First-principles data

Compound & Symmetry & System & Method & Ionization potential [eV] \\
\hline
Mn(OH)Cl & Pnma & (100) surface, ending in Cl (out of OHCl) over Mn, OH (out of OHCl), OHCl, Mn, Mn, OHCl and OHCl, from the bulk band edges & r2SCAN+U+rVV10 & 7.32 \\
Ga1 Nb2 Rh2 Sb1 (110) & I$\bar{4}$2d & Ga1 Nb2 Rh2 Sb1-terminated, with Ga1 Nb2 Rh2 Sb1 beneath, from the bulk band edges & r2SCAN & 4.40 \\
cubic lanthanum aluminate (210) & - & terminated by a half-occupied layer of LaO, with AlO$_{2}$ beneath, from the bulk band edges & HSE06 & 6.18 \\
K3 Sb1 Se3 (100) & P2$_{1}$3 & Se-terminated, with 2 K beneath, from the bulk band edges & HSE06 & 4.67 \\
ZnGeAsP & I212121 & (001) surface, ending in half a plane of As over ZnGe, from the bulk band edges & HSE06 & 5.49 \\
Al1 Cs3 Te3 (10$\bar{1}$) & P2$_{1}$/c & Te-terminated, with Cs, Cs, Cs and Al beneath, from the bulk band edges & HSE06 & 4.14 \\
Ti3O5 & C2/m & (010) surface, ending in Ti3O5 over Ti3O5, from the bulk band edges & r2SCAN+U & 3.88 \\
Sr2WO5 & C2/c & (100) surface, ending in Sr over 2 O, from the bulk band edges & r2SCAN & 3.67 \\